Task: estimate the rev-vdW-DF2//r2SCAN+rVV10 result for the reaction O-H* + GaCl3 → O-GaCl2* + HCl on amorphous HfO₂ with 6.7×10¹⁴ OH/cm² (supercell area of 1.19 nm²) (remark: r2SCAN+rVV10 missed its lab check on barriers; a lower path may exist; includes a surface proton's move; one patch of a glass that a learned potential made; the products lie above the transition state; the saddle covers only an earlier part of the step).
Answer: ΔE‡ (from the adsorbed state) 1.14 eV

Task: estimate the rev-vdW-DF2//r2SCAN+rVV10 result for the reaction Ru(acac)2(CO)2 → C12H13O6Ru* + H* (by C-H scission, with the H going to the surface's N; Ru(acac)2(CO)2 = bis(acetylacetonato)dicarbonylruthenium) at a full inhibitor layer of butanethiol (bound by BuSH → C4H9S* + ½ H2; 5.6 per nm²), less one molecule per cell, on clean TiN(100) (supercell area of 1.78 nm²) (remark: not checked against measurements; from a constrained structure, not a true saddle; its electronic state is in doubt; the reference layer relaxed to a lower form).
Answer: ΔE‡ (from the adsorbed state) 5.01 eV